{"compound": "rock-salt vanadium nitride", "space_group": "Fm3̄m", "method": "GW (G₀W₀@PBEsol)", "density of states within about 0.2 eV of the Fermi energy [states/eV per atom]": 0.855, "mean magnitude of the group velocity on the Fermi surface [10⁵ m/s]": 4.325}
{"compound": "tetragonal LaNi₂S₄", "space_group": "I4₁/a", "method": "DFT (r2SCAN)", "c11 [GPa]": 96.11, "c12 [GPa]": 54.74, "c13 [GPa]": 68.25, "c33 [GPa]": 208.2, "c44 [GPa]": 19.21, "largest on-site spin moment [Bohr magnetons]": 0.446}
{"compound": "orthorhombic Y₄CuAuZn₂", "space_group": "Pmm2", "method": "r2SCAN+rVV10", "density of states within about 0.2 eV of the Fermi energy [states/eV per atom]": 0.633}
{"compound": "rhombohedral YAlB₂O₆", "space_group": "R3̄", "method": "DFT (r2SCAN)", "atomic volume [Å³/atom]": 10}